Calculated properties

- bare tungsten(110), reaction HfCl4 → HfCl3* + Cl* at a full inhibitor layer of 1,2,4-triazole (bound by triazole → C2H3N3*; 2.7 per nm²), A = 1.48 nm² per cell: r2SCAN+rVV10 TS bond length of the reacting Hf–Cl pair 3.20 angstrom, TS bond length of the reacting Cl–W pair 3.81 angstrom
- bare ruthenium(0001), reaction HfCl4 → HfCl3* + Cl* at a full inhibitor layer of aniline (bound by aniline → C6H6N* + ½ H2; 1.9 per nm²), A = 1.57 nm² per cell: r2SCAN+rVV10 TS bond length of the reacting Hf–Cl pair 3.03 angstrom, TS bond length of the reacting Hf–Ru pair 3.76 angstrom, TS bond length of the reacting Cl–Ru pair 2.60 angstrom
- bare copper(111), reaction HfCl4 → HfCl3* + Cl* at a full inhibitor layer of pivalic acid (bound by tBuCOOH → C5H9O2* + ½ H2; 3.4 per nm²), less one molecule per cell,, A = 1.48 nm² per cell: r2SCAN+rVV10 (remark: the inhibitors move aside, over an unknown barrier) TS bond length of the reacting Hf–Cl pair 3.59 angstrom, TS bond length of the reacting Hf–Cu pair 2.75 angstrom, TS bond length of the reacting Cl–Cu pair 3.31 angstrom
- bare Mo(110), reaction HfCl4 → HfCl3* + Cl* at a full inhibitor layer of acetylacetone (enol) (bound by Hacac → C5H7O2* + ½ H2; 3.3 per nm²), less one molecule per cell,, 1.54 nm² cell: r2SCAN+rVV10 TS bond length of the reacting Hf–Cl pair 3.24 angstrom, TS bond length of the reacting Cl–Mo pair 2.53 angstrom